Computed values

## BaMnO2Br [Cmcm], at 300 K
r²SCAN+U results
phonon thermal conductivity in the a direction inside one 100 nm grain: 3.1 W/(m·K)
b-axis κ_ph within one 100 nm crystallite: 1.0 W/(m·K)
κ_L along c in a single 100 nm grain: 8.2 W/(m·K)

## MnAsO4·H2O [C2/c], at 300 K
r²SCAN+U results
heat-carrier mean free path (median): 27 nm
median group velocity of heat-carrying phonons: 2.8 km s⁻¹
median lifetime of the phonons responsible for heat conduction: 8.8 ps